DFT results

Task: estimate the transition-state theory on r2SCAN+rVV10 result for one CH4 molecule in C96H54 model of a-C:H at 36 at% H (remark: not checked against measurements; the glass is a bond-switching model; uncertain by an order of magnitude or more; a real film may be far more permeable; in some cells a lower path may be missing).
Answer: log10 P (P in mol m⁻¹ s⁻¹ Pa⁻¹, dilute gas, 25 °C, median of 5 cells) -58.3, log10 P (P in mol m⁻¹ s⁻¹ Pa⁻¹, dilute gas, 200 °C, median of 5 cells) -42.4 and log10 P (P in mol m⁻¹ s⁻¹ Pa⁻¹, dilute gas, 400 °C, median of 5 cells) -34.3

Q: What does LAK on r2SCAN geometries give for a Ga atom (bonded to 4 O; 3.94 Å from the defect) (the higher in coupling of 2 such) at interstitial H (charge +1; as a hydroxyl; nearest metals Zn at 2.7 Å, Zn at 2.7 Å, Zn at 2.7 Å, Zn at 3.5 Å and In at 3.8 Å) in a-InGaZnO4 at a low density of 5.24 g/cm³ (remark: such values missed their lab check; a learned potential made the glass)?
A: The gallium-71 quadrupolar coupling C_Q is 10.8 MHz.

Q: What does r2SCAN-D4//ωB97X-D3(BJ) give for the gas-phase dissociative electron attachment e⁻ + Mo(vinyl)F5 → Mo(vinyl)F4⁻ + F (remark: not checked against measurements)?
A: The thermochemical threshold at 0 K is 0.95 eV.

Task: estimate the HSE06 on r2SCAN+rVV10 geometries result for tetragonal (P42/nmc) Hf0.5Zr0.5O2 with Y on 6.25% of the cation sites and compensating vacancies on 1.56% of the O sites (clamped to the polar phase's (001) plane at 0% biaxial strain, in its own lowest orientation, one quasi-random Hf15Zr15Y2O63 cell) (remark: not checked against measurements; the tetragonal cell is distorted, and is tetragonal only on average).
Answer: highest occupied electronic level measured from that of the polar Pca2_1 film, with energies lined up at the anions -0.10 eV and conduction band edge relative to that of the polar Pca21 film, with levels aligned at the anions 0.78 eV

Task: estimate the r2SCAN result for a Zn atom (neighbours O at 1.87, 1.93 and 1.96 Å; nearest metal Zn at 3.13 Å; 2.93 Å from the defect) at interstitial H (charge +1; as a hydroxyl; nearest metals Zn at 2.3 Å, Ga at 2.4 Å, Zn at 2.9 Å, Zn at 3.0 Å and In at 3.0 Å) in non-crystalline In–Ga–Zn oxide with [In]:[Ga]:[Zn] = 2:1:1 (remark: not checked against measurements; a learned potential made the glass; the structure isn't a minimum in HSE06; without the cell's charged background, about 0.2 eV higher per unit of positive charge; with the core hole its sign may differ).
Answer: initial-state zinc 1s core-electron binding energy minus its mean value in the film without defects 0.62 eV and ΔEB(Zn 1s, initial state) with respect to the same site in the defect-free cell 0.56 eV

Task: estimate the r2SCAN result for the V(O)-Al(Si) associate in quartz (SiO2) (P3_221, #154) (charge -1).
Answer: net atomic charge from Bader analysis for one Si atom 3.3 Å from the center of the defect 3.22 e, net atomic charge from Bader analysis for one O atom 3.4 Å from the center of the defect -1.62 e, 2-atom average of the Si net atomic charge (Bader) at 3.5 Å from the defect center 3.22 e, net atomic charge from Bader analysis for one O atom 3.7 Å from the center of the defect -1.62 e, 2-atom average of the O net atomic charge (Bader) at 3.8 Å from the defect center -1.62 e and net atomic charge from Bader analysis for one Si atom 3.8 Å from the center of the defect 3.23 e

Q: What does harmonic transition-state theory on optB88-vdW//rev-vdW-DF2 give for H elimination from adsorbed cyclo[CH(SiH)CHCHCHCH] to adsorbed cyclo[CH(Si)CHCHCHCH] plus adsorbed H on the Si-terminated TaSi2(10-12) surface (remark: the same calculation in rev-vdW-DF2 missed its lab check on barriers)?
A: The log10 of the forward rate constant in s⁻¹ at 200 °C is 12.9, the log10 of the forward rate constant in s⁻¹ at 300 °C is 12.9, the log10 of the forward rate constant in s⁻¹ at 400 °C is 13.0 and the 300 °C reverse rate constant per site at unit coverages, log10(k/s⁻¹) is 11.0.

Q: What does r2SCAN+rVV10 give for BaZrO3 (perovskite) ((001) film at -1% biaxial strain, space group I4/mcm) (remark: not checked against measurements)?
A: The effective coordination number (ECoN) of Zr is 6, the maximum deviation of zirconium from its ideal crystallographic position is 0.00 Å and the maximum deviation of oxygen from its ideal crystallographic position is 0.18 Å.

Q: What does RPBE//rev-vdW-DF2 give for AlH3* + NiCl2* → AlH3Cl* + NiCl* on NiAl(110) (Al/Ni termination) (remark: the saddle has no imaginary mode on a rigid slab; close to its periodic image, so may depend on the cell's size; the saddle is only one stage's, and another may be higher; DFT didn't follow the whole path)?
A: The reaction barrier referenced to the separately adsorbed reactants is 0.30 eV.

Q: What does r2SCAN give for the aluminum vacancy on a D022-structured Al3Hf surface with (101) orientation and an outermost Al layer (ideal cut, lowest-energy termination) (remark: not checked against measurements)?
A: The hTST prefactor for jumps across [010] is 5.5 THz and the magnitude of the imaginary mode frequency at the saddle point for the hop across [010] is 1.6 THz.

Task: estimate the r2SCAN+rVV10 result for a C atom (bonded to 3 H and C; 2.3 Å above the adsorbate-free surface's top heavy atom) of intact adsorbed AlEt3 on bare, unpassivated (-111) surface of the monoclinic polymorph of HfO2 (coverage 0.76 per nm²).
Answer: length of the shortest carbon–hydrogen bond 1.09 Å, largest bond length d(C–H) 1.10 Å and interatomic distance between bonded C atoms 1.54 Å

Q: What does rev-vdW-DF2//r2SCAN+rVV10 give for the reaction [C8H17S]* + Hf(NMe2)4 → NMe2* + [C8H17S]Hf(NMe2)3 (Hf(NMe2)4 = tetrakis(dimethylamido)hafnium) at a full inhibitor layer of 1-octanethiol (bound by OctSH → C8H17S* + ½ H2; 6.1 per nm²), less one molecule per cell, on bare Cu(111) (1.48 nm² cell) (remark: not checked against measurements; from a constrained structure, not a true saddle)?
A: The apparent activation energy relative to the separated reactants is 5.60 eV and the activation energy Ea referenced to the adsorbed state is 6.14 eV.

Q: What does a collision-limit estimate on CCSD(T)//PBE0-D3(BJ) with Lindemann falloff give for the gas-phase reaction ZrF4 → ZrF3 + F (remark: not checked against measurements)?
A: The common logarithm of an upper bound to k in s⁻¹ at 300 °C, N2 bath gas at 100 Pa is -41.8.

Q: What does rev-vdW-DF2 give for the H-transfer step from adsorbed CH2NC(CH3)NC to the Rh(111) surface, CH2NC(CH3)NC* → CHNC(CH3)NC* + H*?
A: The C-H bond length in the transition state (breaking bond) is 1.50 Å, the imaginary frequency of the transition state (magnitude, rigid slab) is 764 1/cm, the net atomic Bader charges summed over the adsorbate in the transition state is -0.52 e and the ZPE correction to the forward barrier is -0.14 eV.

Task: estimate the PBEsol result for Ir(111) with Ti in a quarter of its top layer (remark: the added element's arrangement is assumed).
Answer: vacuum work function 5.33 eV

Task: estimate the PBE0-D3(BJ)//ωB97X-D3(BJ) result for dissociative electron attachment to gas-phase MoO2H2 yielding Mo(O)H2⁻ + O (remark: not checked against measurements; a ground state's spin is unsure).
Answer: thermochemical threshold at 0 K 5.04 eV